amorphous In-Ga-Zn oxide (In:Ga:Zn = 2:3:1), O atom (neighbours Ga at 1.85 Å (which has 4 O), In at 2.09 Å (5 O), In at 2.14 Å (4 O); 2.57 Å from the defect) at an O vacancy (charge +2; the missing O was bonded to 3 In; nearest metals In at 2.2 Å, In at 2.4 Å, In at 2.7 Å, Ga at 2.8 Å and Zn at 3.3 Å) / r2SCAN with a full core hole (remark: such values missed their lab check; a learned potential made the glass) / shift of the onset of the O K-edge absorption (relative to the same atom without the defect): -0.08 eV / shift of the centroid of the O K-edge absorption (relative to the same atom without the defect): -0.27 eV